Computed values

Ti2Rh4SiGe (No. 65) by HISS -> bulk modulus K 254 GPa
CsLiCuAgBr4 (C2) by DFT-PBEsol -> formation energy per atom -1.07 eV atom⁻¹